| crystal | symmetry | theory | result |
|---|---|---|---|
| Ba3SrZn2As2Sb2 | Pm | PET-OMat-S (machine-learned potential) | V/N 35 Å³/atom |
| TaNbWMo | F-43m | PBEsol | bulk modulus 248 GPa |
| ZrTiV2O8 | P1 | HISS | magnetization M 0.2 μB per atom |
| Pt3Au2 | P-3m1 | r2SCAN | DOS near EF (about ±0.2 eV) 0.887 states/eV per atom |